Computed values

rev-vdW-DF2 run on the reaction cyclo[C(C(CH)(CH3))CHCHC(CH2)CHCH]* → cyclo[C(C(C)(CH3))CHCHC(CH2)CHCH]* + H* on Ru(10-11) finished: d_TS(C-H), breaking bond = 1.59 Å, abs(ν_imag) at the TS, rigid slab = 796 cm⁻¹, transition-state net Bader charge of the adsorbate = -0.98 e, ΔE_ZPE‡ for the forward reaction = -0.10 eV